DFT results

In5 Ni1 Pd4 (#123), (110) face, 9.0 Å slab / r²SCAN / density of states within about 0.2 eV of the Fermi level: 0.383 states/eV per atom
NaCl-type GaTe, (001) face, 11.6 Å slab / HSE06 / density of states within about 0.2 eV of the Fermi level: 0.301 states/eV per atom